Computed values

Calculations on the etch step HF(g) → F (on 1 W) + H (on 2 W) (HF breaking its H-F bond) on clean (110) surface of tungsten (1.13 nm² cell) with r2SCAN+rVV10 (remark: not checked against measurements) yield an E(TS) − E(adsorbed state) of 0.09 eV, a saddle-point energy relative to the separated reactants of -0.33 eV and a reverse activation energy of 1.70 eV. Calculations on the reaction HfI4 → HfI3* + I* at a full inhibitor layer of ethanol (bound by EtOH → C2H5O* + ½ H2; 5.7 per nm²), less one molecule per cell, on clean ruthenium (0001) surface (1.57 nm² cell) with optB88-vdW//r2SCAN+rVV10 (remark: not checked against measurements; the inhibitors move aside, over an unknown barrier) yield a reaction energy to the adsorbed products, relative to the separated reactants of -2.84 eV. With transition-state theory on r2SCAN+rVV10, we obtain for the reaction Ge-O + H2 → Ge-H + H-O of one molecule with one Ge-O bond in amorphous GeO2 (at one 1.75 Å bond picked as typical, with the attacked Ge bonded to 4 O, and the leaving O to 2 Ge at an angle of 132° to the bond) (remark: not checked against measurements; a learned potential made the glass; may be several orders of magnitude too high; reducing the cations instead may be far more favourable; no tunnelling or back reaction) a log10 rate coefficient (s⁻¹, molecule already at the bond, 25 °C) of -24.0 and a log10 per-bond rate (s⁻¹, equilibrated with 1 bar of gas, 25 °C) of -26.7. With r2SCAN+rVV10, we obtain for the reaction HfCp(NMe2)3 → C11H22HfN3* + H* (by C-H scission; HfCp(NMe2)3 = (cyclopentadienyl)tris(dimethylamido)hafnium) at a full inhibitor layer of CF3COOH (bound by CF3COOH → C2O2F3* + ½ H2; 6.1 per nm²), less one molecule per cell, on clean copper (111) surface (1.48 nm² cell) (remark: an unconfirmed saddle; the inhibitors move aside, over an unknown barrier) a partial charge of the reacting Cu atom at the transition state from Bader analysis of 0.03 e, a partial charge of the reacting C atom at the transition state from Bader analysis of 0.61 e and a partial charge of the reacting H atom at the transition state from Bader analysis of -0.15 e. Calculations on SiBr2Cl(ads) → SiBr2(ads) + Cl(ads) on Si-terminated TaSi2(10-12) with r2SCAN+rVV10//rev-vdW-DF2 (remark: not checked against measurements) yield a ΔE_rxn (species adsorbed separately) of -0.27 eV. Calculations on the point defect Li_i in WO3 (No. 14) with HSE (remark: a lower state may be missing; this method missed its lab check) yield a most positive stable charge state of 1 e and a lowest stable charge state q of 0.00 e. With r2SCAN on r2SCAN+rVV10 geometries, we obtain for the adsorbed product of the step O-HfCl3* + NH3 → O-HfCl2(NH2)* + HCl (earlier: HfCl4 binds at O-H and loses Cl as HCl) on α-cristobalite SiO2 (101) with silanol number α_OH = 4.9 nm⁻² (single silanols) (coverage 0.61 per nm²) (remark: the product may have lower forms) a change in vacuum level on adsorption (after minus before) of 0.17 eV. With transition-state theory with Eckart tunneling on ωB97M-V//ωB97X-D3(BJ), we obtain for the gas-phase proton-transfer reaction Co(CH2CHCH2)(CO)3 + CH3OH → Co(CH3O)(CO)3 + CH3CHCH2 (remark: this method missed its lab check on rates; needs a change of spin, so may be far slower) a decadic logarithm of the limiting high-pressure reaction probability per collision for the S = 1 pathway at 100 °C of -16.6, a decadic logarithm of the limiting high-pressure reaction probability per collision for the S = 1 pathway at 200 °C of -13.8, a decadic logarithm of the limiting high-pressure reaction probability per collision for the S = 1 pathway at 300 °C of -11.9 and a decadic logarithm of the limiting high-pressure reaction probability per collision for the S = 1 pathway at 400 °C of -10.6. Calculations on an O atom (bonded to 1 In, 2 Ga and 1 Zn; 2.72 Å from the defect) at interstitial H (charge -1; as a hydroxyl; nearest metals In at 2.5 Å, In at 2.6 Å, In at 2.6 Å, Ga at 2.9 Å and In at 3.0 Å) in amorphous In-Ga-Zn-O (In:Ga:Zn = 1:2:1) with r²SCAN (remark: not checked against measurements; a learned potential made the glass; it may ionize in a larger cell; metals trap two of the electrons, and in HSE06 such forms are almost never as stable as charge +1; includes a lasting rearrangement of the glass; without the cell's charged background, about 0.2 eV higher per unit of positive charge; with the core hole its sign may differ) yield an initial-state O 1s core-level binding energy shift relative to the O average in the defect-free film of 0.02 eV and an O 1s binding energy shift without final-state effects, relative to the same atom in the absence of the defect of -0.05 eV. Calculations on an isolated neutral Cl–Cd atom pair (lowest electronic state found, the interaction energy over the bare nuclei's repulsion) with scalar-relativistic r2SCAN (remark: not checked against measurements) yield a screening function at an interatomic distance of 2.2 Å of -0.000383. Calculations on the gas-phase dissociative ionization e⁻ + Pd(O2CH) → Pd + O2CH⁺ (rearranged) + 2 e⁻ with PBE0-D3(BJ)//ωB97X-D3(BJ) (remark: not checked against measurements) yield a thermochemical onset at 0 K of 10.56 eV. Calculations on ZrP (No. 225) with RPBE + Boltzmann transport with electron-phonon scattering (remark: the same calculation in r2SCAN missed its lab check) yield an intrinsic (phonon-limited) resistivity ρ at 295 K of 29.3 μΩ cm and an electron mean free path at 295 K, ρλ/ρ_ph of 3.30 nm. With HSE06 on r2SCAN+rVV10 geometries, we obtain for a vacuum-separated Hf0.5Zr0.5O2 (001) slab containing 6 cation planes and constructed from the tetragonal structure (space group P42/nmc) (indexed on a 3.6 × 3.6 × 5.2 Å cell, Hf and Zr in alternate planes, with 1 × (O added as a peroxide) on each face per 26 Å² cell) (remark: not checked against measurements) a surface energy γ (mean of both faces, relative to the crystal and free O2 at 0 K) of 1.4 J/m², a relative energy ΔE taking the bulk m-phase (P21/c) and isolated O2 at 0 K as zero of 510.2 meV per cation, a bulk energy difference ΔE, parent phase minus monoclinic (P21/c) phase of 124.3 meV per cation, a reaction energy per O added to the bare film as a peroxide from O2 (negative if favourable) of 0.238 eV, a magnitude of the vacuum-level step across the film of 0.00 eV and an ionisation energy change ΔIE from the bare film (bulk band-edge reference, two-face average) of 0.01 eV. With PBEsol on r2SCAN+rVV10 geometries, we obtain for a free-standing (10-10) film of 6 cation layers cut from wurtzite (P63mc) ZnO (2×1 cell, with 3 H2O taken up on each face per 34 Å² cell) (remark: the same calculation in r2SCAN+rVV10 missed its lab check) a surface energy γ (mean of both faces, relative to the crystal and free H2O at 0 K) of -0.6 J/m² and an energy of adsorption on the initially bare film, per H2O (negative when energetically favoured) of -1.149 eV. Calculations on an In atom (bonded to 6 O at 2.04 to 2.40 Å) in amorphous In-Ga-Zn-O (In:Ga:Zn = 10:1:1) (defect-free, quenched sample 4) with r2SCAN with semicore states (remark: such values missed their lab check, which had only other elements; a learned potential made the glass; the sign means little, as η is near 1) yield a ¹¹⁵In NMR quadrupolar coupling parameter C_Q of -175 MHz. With ωB97X-D3(BJ), we obtain for gaseous Ta(NtBu)F2⁺ (singlet, cation of: (tert-butylimido)difluorotantalum) a zero point energy (ZPE) of 3.593 eV.